Simulation summary

TlIn₄I₅(1 0 0) slab (Immm), film 9.6 angstroms in thickness / MACE-MPA-0 (machine-learned potential) / surface energy per unit area 0.08 J m-2
NbVP (P31m), W substitutional on vanadium (W_V), site fraction 1/9 / LDA (remark: doubtful: it includes the strain energy of another functional's geometry) / substitutional energy 1.02 eV
SrCaGa4O8 (Imm2), neutral F interstitial, 28-atom cell / r²SCAN / net μ_spin per cell 1 μB / largest atomic spin magnetic moment 0.696 μB
SrZnGa (Imm2), neutral Ga monovacancy (V_Ga), 24-atom supercell / r²SCAN / density of states within about 0.4 eV of the Fermi energy 0.459 states/eV per atom
WAlO₄ (Cmmm) / SCAN+rVV10 (remark: doubtful: it includes the strain energy of another functional's geometry) / formation energy -2.73 eV/atom
L12 TiPt₃, Fe substitutional on Ti (Fe_Ti), site fraction 1/8 / optB88-vdW / spin polarization near E_F -20.11 % / net μ_spin per cell 4.422 μB / largest atomic spin magnetic moment 3.241 μB
La6IrTe2 (P31m), P substituting for Te, 1 in 6 / r²SCAN / density of states within about 0.4 eV of the Fermi energy 0.998 states/eV per atom
Sr₄MnRe₃Si₄ (I4̄2m) / HISS (remark: not the ground state) / magnetic moment 0.49 μB per atom
CdHg₂Te₃ (Pm), Au substitutional on Cd (Au_Cd) (site 1 of 2), site fraction 1/4 / GGA-PBEsol / computed electronic gap between occupied and empty levels 0.000 eV
Sr₃PbTe₄ (P4/mmm) / GGA-PBEsol / cell volume per atom 35.5 Å³/atom
Ti₅Ru₄Zn (P4/mmm) / r²SCAN / formation energy -0.72 eV/atom
4H-ZnS (P63mc) / r2SCAN0 / computed widest band gap in the vicinity of the Fermi level 4.449 eV / computed electronic gap between occupied and empty levels 4.449 eV [measured: band gap = 3.85 eV (4H)]
RbZnInAs₂ (C2/m) / SG4 (remark: doubtful: it includes the strain energy of another functional's geometry) / formation energy -0.27 eV/atom
Ti₂Co₃Ir (Pmn2₁) / MACE-MPA-0 (machine-learned potential) (remark: doubtful: it relaxed to a cell whose proportions differ from the given one's by over 8%) / formation energy -0.45 eV/atom
rock-salt ScSe (Fm-3m), Ge substituting for Sc, 1 in 16 / r²SCAN / density of states within about 0.4 eV of the Fermi energy 0.590 states/eV per atom
Ca2Pd2In3 (C2/m) / MGGAC / density of states within about 0.2 eV of the Fermi energy 0.424 states/eV per atom
NiAl₂O₄ (nickel(II) aluminate) (I4₁/amd), Sn substitutional on Ni (Sn_Ni), site fraction 1/4 / r²SCAN / density of states within about 0.4 eV of the Fermi energy 0.228 states/eV per atom / spin polarization near E_F -73.40 % / net μ_spin per cell 4.46 μB / largest atomic spin magnetic moment 1.462 μB
VNi₂Zn (Cmmm) / HSE / density of states within about 0.4 eV of the Fermi energy 0.435 states/eV per atom / shear modulus (VRH average) 89.47 GPa / Hill Young's modulus E_H 231.6 GPa / Poisson's ratio ν_H in the Hill approximation 0.295 / polycrystalline longitudinal elastic wave velocity v_l 6.065 km s⁻¹ / v_t (polycrystal) 3.273 km s⁻¹
NaLi2LaBi2 (C2/m), neutral Li vacancy, 24-atom cell / r2SCAN+rVV10 / computed widest band gap in the vicinity of the Fermi level 0.497 eV / computed electronic gap between occupied and empty levels 0.000 eV
Ni₃GeS₂Se₂ (C2), Au substitutional on Ni (Au_Ni) (site 2 of 2), site fraction 1/12 / r²SCAN / substitutional energy 1.00 eV
ScAgGa (P6₃/mmc) / r2SCAN+rVV10 / cell volume per atom 18.2 Å³/atom
Ag₂SnFCl₅ (I4mm) / PET-MAD-S 1.6 (machine-learned potential) / formation energy -1.03 eV/atom
ZrTi2Sn2S10 (C2/m), sheet, 2 layers / r2SCAN+rVV10 / electron affinity χ 5.91 eV
HfZrTa₂Ge₂ (I4mm), W substitutional on Ta (W_Ta), site fraction 1/10 / HSE / substitutional energy 0.36 eV
MgSiO3 post-perovskite (Cmcm), C substituting for O (site 2 of 2), 1 in 36 / r²SCAN / a 2.699 Å / lattice parameter b 9.179 Å / length of lattice vector c 6.632 Å / doped-site bond distance d_avg, averaged over the 2 nearest neighbours 1.895 Å / relative change in volume per atom 1.125 %
ZrAuCu(112̄0) slab (P6̄m2), film 8.9 angstroms in thickness / EAM (force field) / surface energy per unit area 1.35 J m-2
Ga₃Al₂P₅(1 0 0) slab (Imm2), film 3.9 angstroms in thickness / GGA-PBEsol / electron affinity χ 3.81 eV
Ti₄WGe₃(1 0 1) slab (I4/mcm), film 6.8 angstroms in thickness / r²SCAN / mean distance to the closest neighbouring atom 2.592 Å / film thickness t from the outermost nuclear positions 5.647 Å / shortest interatomic distance 2.547 Å
CoNi3Al3 (Imm2), (100) surface, 4.0 Å film / r²SCAN / mean distance to the closest neighbouring atom 2.402 Å / film thickness t from the outermost nuclear positions 2.853 Å / shortest interatomic distance 2.155 Å
YB2C (Pbam), (010) surface, 10.2 Å film / r²SCAN / computed bandgap energy 0.00 eV
ScBiTe₃, neutral Sc antisite on the Bi site (Sc_Bi) in a sheet, 35-atom supercell, referenced to the pure elements / HSE / E_f -3.05 eV
V₂TiMoO₈(1 0 0) slab (Cmm2), film 9.7 angstroms in thickness / r2SCAN+rVV10 (remark: doubtful) / surface energy per unit area 1.13 J m-2